Within r²SCAN, Ba4MgTe5 (R-3m) is found to have a D_calc of 5.015 g cm⁻³, an average nearest-neighbour interatomic distance of 3.396 Å, a unit-cell parameter a of 4.833 Å, a unit-cell edge length c of 59.50 Å and an average Mg-site bond length (6 nearest neighbors) of 3.170 Å.
LaInAl2N4 (I-4) was studied in r²SCAN, where its D_calc equals 5.480 g cm⁻³, its average nearest-neighbour interatomic distance equals 2.000 Å, its unit-cell parameter a equals 5.051 Å, its unit-cell edge length c equals 8.639 Å and its average La-site bond length (4 nearest neighbors) equals 2.390 Å.
In4GaAsP4 (R3m) was studied in r²SCAN, where its D_calc equals 4.800 g cm⁻³, its average nearest-neighbour interatomic distance equals 2.507 Å, its unit-cell parameter a equals 4.141 Å, its unit-cell edge length c equals 50.87 Å and its average P-site bond length (4 nearest neighbors) equals 2.525 Å.
As measured, Rb2TiCl6 (Fm-3m) has a density of 2.92 g/cm³ (298 K) and a = 9.94 Å (K2PtCl6 type (J1_1)). vacancy-ordered double perovskite rubidium hexachlorotitanate(IV) (Fm-3m) was studied in r²SCAN, where its D_calc equals 2.860 g cm⁻³, its average nearest-neighbour interatomic distance equals 2.615 Å, its unit-cell parameter a equals 10.01 Å and its ⟨d_NN⟩ for Cl equals 2.351 Å.
Measurements on PbNb0.5Fe0.5O3 (alloy, rhombohedral perovskite, R3m) find a density of 8.47 g/cm³ (ceramic, 298 K, X-ray density, X-ray diffraction). Within r²SCAN, Pb2FeNbO6 (P4/mmm) is found to have a D_calc of 8.520 g cm⁻³, an average nearest-neighbour interatomic distance of 2.121 Å, a unit-cell parameter a of 3.987 Å, a unit-cell edge length c of 8.080 Å and an average Fe-site bond length (6 nearest neighbors) of 2.018 Å.
Within r²SCAN+D3(BJ), ZrSn3Te8 (R-3m) is found to have a D_calc of 6.323 g cm⁻³, an average nearest-neighbour interatomic distance of 2.926 Å, a unit-cell parameter a of 8.303 Å, a unit-cell edge length c of 19.38 Å and an average Te-site bond length (3 nearest neighbors) of 2.955 Å.
Within r²SCAN, ZrZnAl2 (P4/mmm) is found to have a D_calc of 5.230 g cm⁻³, an average nearest-neighbour interatomic distance of 2.864 Å, a unit-cell parameter a of 4.075 Å, a unit-cell edge length c of 4.027 Å and an average Zn-site bond length (12 nearest neighbors) of 2.870 Å.
Experimentally, H2 (hexagonal, P63/mmc) at ambient pressure has a density of 0.089 g/cm³. Within HSE06+D3, H (Pa-3) (at 4 GPa) (remark: doubtful: the pseudopotential, basis or grid may have caused an error) is found to have a D_calc of 0.264 g cm⁻³.